r²SCAN (our DFT code, on a learned potential's structure) run on a Σ13(320) grain boundary in Mo with S in hole 1 and its roomy atom taken out and S for its tight atom finished: resistance-area product = 1.080 fΩ m²
LDA (SIESTA, on a learned potential's structure, single-ζ) run on Σ3(111) Cu GB with S inserted in cavity 1 finished: resistance-area product = 1.346 fΩ m²